Ba6CaMg (I4/mmm), (100) surface, 15.9 Å film / MACE-MPA-0 (machine-learned potential) / surface energy per unit area 0.26 J m-2
Hf2ZrSe4Te2 (Cm), sheet, 1 layer / HSE06+D3 / nearest-neighbor distance averaged over all atoms 2.707 Å / distance between the outermost atomic planes 3.376 Å / unit-cell edge length a 3.841 Å / b-axis length 19.85 Å
Ta3Mn7FeAl (P3m1, #156), neutral vacant tantalum site (next to 3 Al, 3 Fe, 9 Mn and 1 Ta), 36-atom supercell, referenced to the pure elements / MACE-MPA-0 (machine-learned potential) / formation energy 3.21 eV
Pd7AuAl8 (Cm) / r²SCAN / formation enthalpy -0.70 eV per atom
VMoMnFeAl (R3m, #160), indium on the aluminum site, on 1 of 7 sublattice sites / PBEsol / average DOS within approximately ±0.4 eV of the Fermi level 0.674 states/eV per atom
TaMo3SeS5Te2 (Cm, #8) / HSE06+D3(BJ) / average DOS within approximately ±0.4 eV of the Fermi level 0.221 states/eV per atom
Cd6Zn3HgSe2Te8 (Pm, #6) / PBEsol / energy of mixing ΔE_mix (reference states: Cd3Hg2SeTe4 and Cd3Zn2SeTe4, both in space group R3m) 0.717 meV per atom
Y5HfP6 (C2/m), (010) surface, 5.9 Å film / HSE06 / average DOS within approximately ±0.2 eV of the Fermi level 0.271 states/eV per atom
TaRhNiZn (I-4m2, #119) / r2SCAN-L (remark: doubtful: it includes the strain energy of another functional's geometry) / formation enthalpy -0.39 eV per atom
Ba5Ta4O15 (P-3m1), S substituting for O (site 1 of 3), 1 in 15 / MACE-MPA-0 (machine-learned potential) / substitutional energy 3.81 eV
K2MnI5 (I4mm) / r²SCAN (remark: doubtful) / harmonic average of the effective mass of holes over crystal directions 0.934 mₑ
Y4Bi3 (I-43d, #220), tin on the bismuth site, on 1 of 12 sublattice sites / HSE03 / average DOS within approximately ±0.4 eV of the Fermi level 0.881 states/eV per atom
NbMnPd2 (P4/mmm, #123) / PBEsol / average DOS within approximately ±0.4 eV of the Fermi level 0.516 states/eV per atom / spin polarization ratio near the Fermi energy -67.81 % / maximum spin magnetic moment on a single atom 2.625 Bohr magnetons
Nb2Cu3Al (P63/mmc, #194) / r²SCAN / atomic volume 14.1 Å³ per atom
CaBi2S4, neutral vacant bismuth site in a sheet, periodic cell with 28 atoms / PBEsol (remark: doubtful) / IP 5.75 eV
WAlO4 (Cmmm, #65), tantalum on the tungsten site, on 1 of 4 sublattice sites / WC (remark: doubtful: it includes the strain energy of another functional's geometry) / substitutional energy -2.67 eV